compound	symmetry	functional	remark	excess enthalpy over a mechanical mixture of P4/mmm Mg<sub>3</sub>Pt<sub>2</sub>Au and P4/mmm Cd<sub>3</sub>Pt<sub>2</sub>Au [meV atom⁻¹]
tetragonal Mg<sub>3</sub>Cd<sub>3</sub>Pt<sub>4</sub>Au<sub>2</sub>	I4/mmm, #139	MS0	doubtful	-15.77